First-principles data

Q: What does ωB97X-D3(BJ) give for an intermediate of the gas-phase ligand exchange PtH2(MeCp)(CH3) + AlH3 → PtH3(MeCp) + AlH2(CH3) (singlet state, after bond formation but before bond cleavage)?
A: The distance between the Pt and C atoms whose bond is broken in the reaction is 2.34 Å, the Mayer bond order for the platinum–carbon bond that undergoes cleavage in the reaction is 0.35, the distance between the Al and H atoms whose bond is broken in the reaction is 1.87 Å, the Mayer bond order for the aluminum–hydrogen bond that undergoes cleavage in the reaction is 0.30, the platinum–hydrogen distance for the bond that the reaction forms is 1.63 Å and the Mayer bond order for the platinum–hydrogen bond established in the course of the reaction is 0.56.

Q: What does ωB97X-D3(BJ) give for the transition state of the gas-phase protolysis Pt(CH3)(NH2)2Cp + NH3 → Pt(NH2)3Cp + CH4 (along the singlet reaction coordinate)?
A: The r_Pt–C (breaking bond) is 2.30 Å, the MBO of the breaking Pt–C bond is 0.49, the r_H–N (breaking bond) is 1.44 Å, the MBO of the breaking H–N bond is 0.30, the bond-forming Pt···N distance is 2.08 Å and the Mayer bond order of the forming Pt-N bond is 0.65.

Q: What does ωB97X-D3(BJ) give for the gas-phase protolysis Pt(CH3)3Cp + N2H4 → Pt(NH2NH)(CH3)3 + CpH?
A: The Pt–C interatomic distance for the bond that reacts in the first reactant is 2.32 Å, the Mayer bond order of the reacting Pt-C bond in the first reactant is 1.37, the Hirshfeld stockholder charge of the first reactant's platinum atom is 0.49 e, the reacting H-N bond distance in reactant 2 is 1.02 Å and the Mayer bond order of the reacting H-N bond in the second reactant is 0.99.

Q: What does ωB97X-D3(BJ) give for the gas-phase ligand exchange PtH(CH3)(cod) + SiH4 → PtH2(cod) + SiH3CH3 (cod: 1,5-cyclooctadiene)?
A: The Pt–C interatomic distance for the bond that reacts in the first reactant is 2.06 Å, the Mayer bond order of the reacting Pt-C bond in the first reactant is 0.91, the Hirshfeld stockholder charge of the first reactant's platinum atom is 0.27 e, the reacting Si-H bond distance in reactant 2 is 1.48 Å, the Mayer bond order of the reacting Si-H bond in the second reactant is 0.96 and the silicon partial charge in reactant 2 (Hirshfeld scheme) is 0.29 e.

Q: What does ωB97X-D3(BJ) give for the transition state of the gas-phase ligand exchange Pt(CH3)3Cp + Al(CH3)3 → Pt(CH3)4 + Al(CH3)2Cp (singlet path)?
A: The r_Pt–C (breaking bond) is 2.30 Å, the MBO of the breaking Pt–C bond is 1.02, the r_Al–C (breaking bond) is 1.99 Å, the MBO of the breaking Al–C bond is 0.98, the bond-forming Pt···C distance is 3.02 Å and the Mayer bond order of the forming Pt-C bond is 0.15.

Q: What does ωB97X-D3(BJ) give for the transition state of the gas-phase protolysis Pt(CH3)3Cp + CH3SH → Pt(CH3S)(CH3)2Cp + CH4 (along the singlet reaction coordinate)?
A: The r_Pt–C (breaking bond) is 2.25 Å, the MBO of the breaking Pt–C bond is 0.55, the r_H–S (breaking bond) is 1.64 Å, the MBO of the breaking H–S bond is 0.47, the bond-forming Pt···S distance is 2.47 Å and the Mayer bond order of the forming Pt-S bond is 0.53.

Q: What does ωB97X-D3(BJ) give for the gas-phase ligand exchange Pt(CH3)3Cp + Si2H6 → PtH(CH3)2Cp + CH3SiH2SiH3?
A: The Pt–C interatomic distance for the bond that reacts in the first reactant is 2.05 Å, the Mayer bond order of the reacting Pt-C bond in the first reactant is 0.94, the Hirshfeld stockholder charge of the first reactant's platinum atom is 0.49 e, the reacting Si-H bond distance in reactant 2 is 1.49 Å, the Mayer bond order of the reacting Si-H bond in the second reactant is 0.95 and the partial atomic charge (Hirshfeld) on the reacting silicon of the second reactant is 0.2 e.